a-In–Ga–Zn–O with cation ratio In:Ga:Zn = 2:1:3, Zn atom (bonded to 4 O at 1.94 to 2.02 Å), sample 5, generated by quenching, no defect introduced by LAK on r2SCAN geometries (remark: such values missed their lab check; a learned potential made the glass) -> zinc-67 quadrupolar coupling C_Q -19.3 MHz
Y-O bond breaking by H3PO4(aq) in Y2O3 modeled as an YF2(H2O)-OY(OH)2(H2O) cluster, 3 additional explicit waters, etchant concentration 1 mol/L, via initial coordination of the entering group to the metal by ωB97M-V/SMD//B3LYP-D4 (remark: this method missed its lab check; rough, as its top isn't a saddle; the metal has fewer neighbors than in many solids, so may react far more easily than its film; the metal may hold too few waters; ωB97M-V's barriers on metals are below measured ones; forms with a further bridge, which can be much lower, were left out) -> gas-phase electronic term ΔE‡_gas of the Gibbs energy of activation at 25 °C -27.9 kJ/mol, solvation part of ΔG_act (continuum model, T = 25 °C) 49.1 kJ/mol, ΔZPE term of the free-energy barrier ΔG‡ at 25 °C 11.9 kJ/mol, thermal enthalpy term in the activation free energy at 25 °C -8.8 kJ/mol, entropic contribution (−TΔS‡) to the Gibbs free energy of activation at 25 °C 17.7 kJ/mol
InGaZnO4 with an amorphous structure, reaction In-O + NH3 → In-NH2 + H-O of one molecule with one In-O bond, single representative site, r(In–O) = 2.14 Å, 6 O on the attacked In, 1 Ga + 2 In on the leaving O, angles to the bond 120°/131° by PBE0-D3(BJ) on r2SCAN+rVV10 geometries (remark: not checked against measurements; a learned potential made the glass; other bonds change too; the search is unsure in glasses with a metal) -> insertion energy of the intact molecule from the gas phase to a site beside the bond in the empty glass 1.67 eV
dissociation of CoH(PF3)4* into Co(PF3)4* and H* on the Si-terminated CoSi2(111) surface precovered with 6.1 Si atoms/nm², cell cross-section 1.49 nm^2 by harmonic transition-state theory on rev-vdW-DF2 (remark: this method missed its lab check on clean surfaces' barriers; the barrier may be too low, as DFT didn't follow the whole path) -> log10 k_fwd (s⁻¹) at 200 °C 8.9, log10 k_fwd (s⁻¹) at 300 °C 9.5, log10 k_fwd (s⁻¹) at 400 °C 10.0, log10 of the reactive sticking coefficient at 300 °C -2.7
adsorbate-free Co(0001) surface, ordered monolayer of the thiol C18H38S (R-SH → RS* + ½ H2, R = octadecyl), areal density 3.81 nm⁻², 1-molecule supercell by rev-vdW-DF2 (remark: this kind of calculation missed its lab check) -> film thickness from the topmost atom of the uncoated substrate to the topmost atom of the monolayer, ignoring hydrogen 16.8 Å
amorphous Ga-Zn oxide (Ga:Zn = 1:1), Ga atom (bonded to 4 O; 3.70 Å from the defect) at interstitial H (charge -1; as H on metal; nearest metals Zn at 1.6 Å, Zn at 1.7 Å, Ga at 3.2 Å, Ga at 3.2 Å and Ga at 3.5 Å) by LAK on r2SCAN geometries (remark: such values missed their lab check; a learned potential made the glass; usually not the lowest form at this charge; includes a lasting rearrangement of the glass) -> nuclear quadrupole coupling constant C_Q of ⁷¹Ga 5.8 MHz
wurtzite aluminum nitride, defect pair of a zirconium atom occupying an aluminum lattice site and a zirconium atom occupying an aluminum lattice site (ZrAl–ZrAl), charge +1, spin 1/2, about Cs symmetry, nucleus: Al with 4 N at 1.86 to 1.91 Å, 3.11 Å from the atom with the most spin by HSE06 hybrid DFT (remark: the isotropic part lacks core polarization) -> a_iso(²⁷Al) -5.68 MHz, ²⁷Al dipolar hyperfine coupling b (A_∥ = a_iso + 2b) 2.96 MHz
a-In–Ga–Zn–O with cation ratio In:Ga:Zn = 3:1:1, O vacancy holding one H (charge -1; with two electrons trapped on metals) by r2SCAN meta-GGA (remark: not checked against measurements; a learned potential made the glass; without the cell's charged background, about 0.2 eV higher per unit of positive charge; with the core hole its sign may differ; most sites may ionize in a larger cell; some sites aren't minima in HSE06; some sites include a lasting rearrangement of the glass; most sites are probably less stable than at charge +1) -> initial-state O 1s binding energy shift (averaged over O atoms within 4 Å of the defect, relative to the same atoms in the defect-free structure, mean of 30 sites) -0.06 eV, initial-state ΔE_B(O 1s) (mean for the defect's O neighbors within 4 Å, referenced to the same atoms in the defect-free cell, lowest of 30 sites) -0.20 eV, maximum over 30 defect sites of the mean initial-state O 1s core-level binding-energy shift of O atoms within 4 Å of the defect, relative to the same atoms without the defect 0.07 eV
α-cristobalite SiO2(101) with 4.9 OCH3 per nm², etch step (*O)3Si(OCH3) + HCl(g) → (*O)3SiCl + CH3OH(g) (HCl replacing OCH3), 1.63 nm² cell by r2SCAN+rVV10 -> position of the slab's highest occupied electronic level after the step and loss of any gaseous product (vacuum level set to zero) -6.86 eV, lowest unoccupied eigenvalue of the reacted slab, referenced to the vacuum level, with no gas-phase products present -0.64 eV, change in outward dipole moment per cell after the reaction step and removal of any gaseous product, relative to the surface before the step -0.18 e Å
Ni/Rh(111) (single adatom, B step, triangular microfacet) by transition-state theory on PBEsol (remark: the same calculation in r2SCAN+rVV10 missed its lab check on barriers; only a scale, as the barrier is under 3 kT) -> per-path rate constant for adatom hopping on the terrace at 400 °C 1.2e+11 s⁻¹
platinum (Fm-3m, No. 225), unsupported 0.68-nm-thick nanosheet with (111) faces, made, 3 atomic planes, ordered array of 7.5 O adatoms per nm² on the upper surface, at 300 K, current flow in the [1-21] direction by PBEsol + non-self-consistent spin-orbit coupling (remark: not checked against measurements) -> conductance per unit width in the ballistic limit 8.89 G₀/nm, G_ballistic/A 1.02 ×10¹⁵ S/m², bulk-normalized ballistic conductance per area 0.572, σ/σ_bulk in the constant relaxation time approximation with τ = τ_bulk 0.439, ballistic conductance normalised by that of the bare film for the same transport direction 0.652
hafnium oxide (Pca21, No. 29), defect pair of a nitrogen atom occupying an oxygen lattice site and a nitrogen atom occupying an oxygen lattice site (NO–NO), net charge +1, oxygen site of coordination number 3, defect symmetry C1 by HSE06 at r2SCAN's lattice -> N–N bond length at the defect 1.366 Å
disilicon dinitride oxide (Cmc21, No. 36), defect pair of a carbon atom occupying a nitrogen lattice site and a carbon atom occupying a nitrogen lattice site (CN–CN), charge 0, spin 1, about C1 symmetry, nucleus: O with 2 Si at 1.62 Å, 2.77 Å from the atom with the most spin by r2SCAN on HSE06 geometries (remark: in a test radical the isotropic part was over 25% off the all-electron value) -> ¹⁷O isotropic hyperfine coupling constant -13.8 MHz, anisotropic ¹⁷O hyperfine coupling constant b (A∥ = a + 2b) 1.32 MHz
free-standing (-111) slab of monoclinic (P21/c) ZrO2 with 3 cation layers, with 4 adsorbed H2O per face in a 44 Å² surface unit cell by HSE06 on r2SCAN+rVV10 geometries (remark: not checked against measurements; some molecules are loosely bound and turn easily; sensitive to the arrangement of H) -> absolute value of the vacuum-level discontinuity across the film 0.06 eV, ionization energy shift with respect to the bare film (referenced to the bulk band edge, average of both faces) -1.54 eV
the reaction Ir(hfac)* + H* → Ir* + Hhfac* on Ir(111), Hhfac: hexafluoroacetylacetone (enol), hfac: hexafluoroacetylacetonate by r2SCAN+rVV10//rev-vdW-DF2 (remark: the same calculation in rev-vdW-DF2 missed its lab check; only an estimate, as no saddle converged) -> activation barrier with respect to the separately adsorbed reactants 1.08 eV
zinc-blende gallium arsenide, defect pair of a tin atom occupying a gallium lattice site and a nitrogen atom occupying an arsenic lattice site (SnGa–NAs), charge 0, spin 1/2, about C3v symmetry, nucleus: N with 3 Ga at 2.03 Å and 1 Sn at 2.37 Å, part of the defect and with the most spin by PBEsol on HSE06 geometries (remark: a mean over unlike nuclei or directions) -> isotropic hyperfine parameter A_iso of ¹⁴N 100 MHz, dipolar hyperfine coupling T of ¹⁴N (A∥ = A_iso + 2T) 6.01 MHz, ¹⁴N NQCC -0.24 MHz, integrated spin magnetization in the atom's Voronoi volume 0.168 electrons
the reaction N2H4* → 2 NH2* on Mo(110) precovered with 1.7 C6H6 per nm², 1.75 nm² cell by rev-vdW-DF2 (remark: not checked against measurements) -> Δ_rE for separately adsorbed species -2.83 eV
gaseous SbO(OH), name: hydroxooxoantimony by G0W0@ωB97X-D3(BJ)//ωB97X-D3(BJ) -> binding energy of occupied level 1 counted down from the HOMO, degenerate levels counted once 10.3 eV
reactant-side complex of the gas-phase abstraction Al(N(CH3)2)3 + NH2 = Al(CH3NCH2)(N(CH3)2)2 + NH3, multiplicity = 2 by PW6B95-D3(BJ)//ωB97X-D3(BJ) (remark: not checked against measurements) -> relative enthalpy at 298 K (vs. separated reactants) -190.2 kJ/mol
(Ca, Si)-codoped w-AlN with Ca on 16.7% and Si on 16.7% of cation sites, (0001) film, +1% biaxial strain, Al32Ca8Si8N48 SQS cell, homogeneous polarization switching via the h-BN-like structure by DFT (PBEsol) (remark: the same calculation in r2SCAN+rVV10 missed its lab check; real films switch at far lower fields) -> E_c,int from the path's maximum slope, forward direction 34.1 MV/cm, E_c,int from the path's maximum slope, backward direction 35.2 MV/cm
amorphous gallium zinc oxide with an atomic Ga:Zn ratio of 1:5, Zn atom (bonded to 4 O; 3.62 Å from the defect) at interstitial H (charge -1; as a hydroxyl; nearest metals Zn at 2.3 Å, Zn at 2.3 Å, Ga at 2.4 Å, Zn at 2.4 Å and Zn at 2.6 Å) by LAK on r2SCAN geometries (remark: such values missed their lab check; a learned potential made the glass; it may ionize in a larger cell; metals trap two of the electrons, and in HSE06 such forms are almost never as stable as charge +1) -> zinc-67 quadrupolar coupling C_Q 23.4 MHz
α-alumina (R-3c, No. 167), defect pair of a silicon atom occupying an aluminum lattice site and a hafnium atom occupying an aluminum lattice site (SiAl–HfAl), charge -1, spin 1/2, about C3 symmetry, nucleus: Si with 3 O at 1.87 Å, part of the defect and with the most spin by HSE06 hybrid DFT (remark: this charge is never the stable one; the isotropic part lacks core polarization) -> ²⁹Si isotropic hf coupling (A_xx + A_yy + A_zz)/3 -889 MHz, A_dip(²⁹Si) (A∥ = A_iso + 2A_dip) -59.6 MHz
hexagonal lanthanum oxide, defect pair of a germanium atom occupying a lanthanum lattice site and an aluminum atom occupying a lanthanum lattice site (GeLa–AlLa), charge 0, spin 1/2, about C1 symmetry, nucleus: O with 5 La at 2.43 to 2.80 Å, 3.11 Å from the atom with the most spin, mean of 2 alike by HSE06 hybrid DFT (remark: this charge is never the stable one) -> ¹⁷O isotropic hyperfine coupling constant -12.2 MHz, anisotropic ¹⁷O hyperfine coupling constant b (A∥ = a + 2b) -4.78 MHz, oxygen-17 quadrupole coupling constant (QCC) 1.10 MHz, asymmetry parameter η 0.32, integrated spin magnetization in the atom's Voronoi volume 0.036 electrons, s-orbital spin population in the atom's PAW sphere 0.002 electrons
dissociation of adsorbed CH3Cl into adsorbed CH3 and Cl on the Hf/N-terminated HfN(100) surface by RPBE//rev-vdW-DF2 -> activation energy from the adsorbed reactant 0.11 eV, E_a,app (from the gas-phase reactant) 0.12 eV